Ag2SbBr6 (Pnnm) was studied in r2SCAN+rVV10, where its imaginary part of the interband dielectric function at 0.5 eV equals 13, its imaginary part of the interband dielectric function at 0.75 eV equals 3.7, its imaginary part of the interband dielectric function at 1 eV equals 5.1, its imaginary part of the interband dielectric function at 1.25 eV equals 2.5, its imaginary part of the interband dielectric function at 1.5 eV equals 1.5 and its imaginary part of the interband dielectric function at 2 eV equals 1.2. AlZnRhZr (#216) was studied in r2SCAN, where its imaginary part of the interband dielectric function at 0.5 eV equals 0.13, its imaginary part of the interband dielectric function at 0.75 eV equals 0.10, its imaginary part of the interband dielectric function at 1 eV equals 20, its imaginary part of the interband dielectric function at 1.25 eV equals 36, its imaginary part of the interband dielectric function at 1.5 eV equals 47 and its imaginary part of the interband dielectric function at 2 eV equals 16. Ni2SrP4 (#139) was studied in r2SCAN, where its imaginary part of the interband dielectric function at 3 eV equals 9.2 and its imaginary part of the interband dielectric function at 5 eV equals 6.9. Within r2SCAN, Cr4MoSc (#216) is found to have an imaginary part of the interband dielectric function at 0.5 eV of 18, an imaginary part of the interband dielectric function at 0.75 eV of 27, an imaginary part of the interband dielectric function at 1 eV of 33, an imaginary part of the interband dielectric function at 1.25 eV of 44, an imaginary part of the interband dielectric function at 1.5 eV of 46 and an imaginary part of the interband dielectric function at 2 eV of 49. Pt3Tc (#139) was studied in r2SCAN, where its imaginary part of the interband dielectric function at 0.5 eV equals 138, its imaginary part of the interband dielectric function at 0.75 eV equals 127, its imaginary part of the interband dielectric function at 1 eV equals 114, its imaginary part of the interband dielectric function at 1.25 eV equals 90, its imaginary part of the interband dielectric function at 1.5 eV equals 69 and its imaginary part of the interband dielectric function at 2 eV equals 37. Within r2SCAN, GaCa2Si2 (#12) is found to have an imaginary part of the interband dielectric function at 3 eV of 14 and an imaginary part of the interband dielectric function at 5 eV of 7.6. PbRh6U (#123) was studied in r2SCAN, where its imaginary part of the interband dielectric function at 3 eV equals 23 and its imaginary part of the interband dielectric function at 5 eV equals 9.4. InTiSe2 (R3m) was studied in r2SCAN, where its imaginary part of the interband dielectric function at 3 eV equals 8.7 and its imaginary part of the interband dielectric function at 5 eV equals 9.4. Within r2SCAN, ordered LaAgGe0.5Si0.5 (#187) is found to have an imaginary part of the interband dielectric function at 0.5 eV of 4.2, an imaginary part of the interband dielectric function at 0.75 eV of 6.0, an imaginary part of the interband dielectric function at 1 eV of 26, an imaginary part of the interband dielectric function at 1.25 eV of 36, an imaginary part of the interband dielectric function at 1.5 eV of 25 and an imaginary part of the interband dielectric function at 2 eV of 15. Y3Ag2Al7 (R-3m) was studied in r2SCAN, where its imaginary part of the interband dielectric function at 0.5 eV equals 46, its imaginary part of the interband dielectric function at 0.75 eV equals 24, its imaginary part of the interband dielectric function at 1 eV equals 24, its imaginary part of the interband dielectric function at 1.25 eV equals 26, its imaginary part of the interband dielectric function at 1.5 eV equals 28 and its imaginary part of the interband dielectric function at 2 eV equals 30. Mg3Ag2Al7 (R-3m) was studied in r2SCAN, where its imaginary part of the interband dielectric function at 0.5 eV equals 125, its imaginary part of the interband dielectric function at 0.75 eV equals 79, its imaginary part of the interband dielectric function at 1 eV equals 54, its imaginary part of the interband dielectric function at 1.25 eV equals 48, its imaginary part of the interband dielectric function at 1.5 eV equals 51 and its imaginary part of the interband dielectric function at 2 eV equals 32. Within r2SCAN, In3Ni3Y2La (#38) is found to have an imaginary part of the interband dielectric function at 0.5 eV of 62, an imaginary part of the interband dielectric function at 0.75 eV of 32, an imaginary part of the interband dielectric function at 1 eV of 30, an imaginary part of the interband dielectric function at 1.25 eV of 22, an imaginary part of the interband dielectric function at 1.5 eV of 23 and an imaginary part of the interband dielectric function at 2 eV of 22. Within r2SCAN, TlMg2Li (#225) is found to have an imaginary part of the interband dielectric function at 3 eV of 12 and an imaginary part of the interband dielectric function at 5 eV of 1.8. PtNi4Sc (#216) was studied in r2SCAN, where its imaginary part of the interband dielectric function at 0.5 eV equals 75, its imaginary part of the interband dielectric function at 0.75 eV equals 65, its imaginary part of the interband dielectric function at 1 eV equals 65, its imaginary part of the interband dielectric function at 1.25 eV equals 43, its imaginary part of the interband dielectric function at 1.5 eV equals 38 and its imaginary part of the interband dielectric function at 2 eV equals 21. Within r2SCAN, Pd6AcRbO8 (#200) is found to have an imaginary part of the interband dielectric function at 3 eV of 6.8 and an imaginary part of the interband dielectric function at 5 eV of 5.0. Ba2AuS (Pmmn) was studied in r2SCAN+rVV10, where its imaginary part of the interband dielectric function at 3 eV equals 0.70 and its imaginary part of the interband dielectric function at 5 eV equals 4.7. AlZnPd2 (#123) was studied in r2SCAN, where its imaginary part of the interband dielectric function at 0.5 eV equals 72, its imaginary part of the interband dielectric function at 0.75 eV equals 17, its imaginary part of the interband dielectric function at 1 eV equals 7.1, its imaginary part of the interband dielectric function at 1.25 eV equals 3.9, its imaginary part of the interband dielectric function at 1.5 eV equals 2.6 and its imaginary part of the interband dielectric function at 2 eV equals 3.0. Within r2SCAN, Ir4ScSr (#216) is found to have an imaginary part of the interband dielectric function at 0.5 eV of 57, an imaginary part of the interband dielectric function at 0.75 eV of 68, an imaginary part of the interband dielectric function at 1 eV of 55, an imaginary part of the interband dielectric function at 1.25 eV of 54, an imaginary part of the interband dielectric function at 1.5 eV of 62 and an imaginary part of the interband dielectric function at 2 eV of 43. Al3MgLa (#119) was studied in r2SCAN, where its imaginary part of the interband dielectric function at 0.5 eV equals 64, its imaginary part of the interband dielectric function at 0.75 eV equals 33, its imaginary part of the interband dielectric function at 1 eV equals 35, its imaginary part of the interband dielectric function at 1.25 eV equals 38, its imaginary part of the interband dielectric function at 1.5 eV equals 29 and its imaginary part of the interband dielectric function at 2 eV equals 27. Within r2SCAN, Ga3Cu4MgCa2 (#115) is found to have an imaginary part of the interband dielectric function at 3 eV of 4.6 and an imaginary part of the interband dielectric function at 5 eV of 4.9. Within r2SCAN, CaGaP (Pnma) is found to have an imaginary part of the interband dielectric function at 3 eV of 14 and an imaginary part of the interband dielectric function at 5 eV of 9.8. FeY (#194) was studied in r2SCAN+rVV10, where its imaginary part of the interband dielectric function at 3 eV equals 13 and its imaginary part of the interband dielectric function at 5 eV equals 6.1. Within r2SCAN, Ir2NiCr (#47) is found to have an imaginary part of the interband dielectric function at 0.5 eV of 144, an imaginary part of the interband dielectric function at 0.75 eV of 93, an imaginary part of the interband dielectric function at 1 eV of 68, an imaginary part of the interband dielectric function at 1.25 eV of 56, an imaginary part of the interband dielectric function at 1.5 eV of 46 and an imaginary part of the interband dielectric function at 2 eV of 34. Within r2SCAN, In2MgSr (#123) is found to have an imaginary part of the interband dielectric function at 3 eV of 11 and an imaginary part of the interband dielectric function at 5 eV of 3.1. Within r2SCAN, Zn2Mg3Sr2 (#12) is found to have an imaginary part of the interband dielectric function at 3 eV of 5.8 and an imaginary part of the interband dielectric function at 5 eV of 2.2. Au11BaGe (#12) was studied in r2SCAN, where its imaginary part of the interband dielectric function at 3 eV equals 9.0 and its imaginary part of the interband dielectric function at 5 eV equals 5.4. Within r2SCAN, Ir4La3P4 (#71) is found to have an imaginary part of the interband dielectric function at 3 eV of 16 and an imaginary part of the interband dielectric function at 5 eV of 9.0. YbLiAs (#62) was studied in r2SCAN, where its imaginary part of the interband dielectric function at 3 eV equals 6.7 and its imaginary part of the interband dielectric function at 5 eV equals 11. Pt3Cu2In (Cmmm) was studied in r2SCAN, where its imaginary part of the interband dielectric function at 3 eV equals 12 and its imaginary part of the interband dielectric function at 5 eV equals 5.9. Within r2SCAN, Ni2Mg2Ca5 (#64) is found to have an imaginary part of the interband dielectric function at 0.5 eV of 100, an imaginary part of the interband dielectric function at 0.75 eV of 55, an imaginary part of the interband dielectric function at 1 eV of 28, an imaginary part of the interband dielectric function at 1.25 eV of 19, an imaginary part of the interband dielectric function at 1.5 eV of 14 and an imaginary part of the interband dielectric function at 2 eV of 9.7. Within r2SCAN, Pd3Y2Ge2 (#12) is found to have an imaginary part of the interband dielectric function at 0.5 eV of 38, an imaginary part of the interband dielectric function at 0.75 eV of 42, an imaginary part of the interband dielectric function at 1 eV of 33, an imaginary part of the interband dielectric function at 1.25 eV of 22, an imaginary part of the interband dielectric function at 1.5 eV of 21 and an imaginary part of the interband dielectric function at 2 eV of 15. Within r2SCAN, ZrRhPtZn (I-4m2) is found to have an imaginary part of the interband dielectric function at 0.5 eV of 17, an imaginary part of the interband dielectric function at 0.75 eV of 19, an imaginary part of the interband dielectric function at 1 eV of 25, an imaginary part of the interband dielectric function at 1.25 eV of 20, an imaginary part of the interband dielectric function at 1.5 eV of 19 and an imaginary part of the interband dielectric function at 2 eV of 24.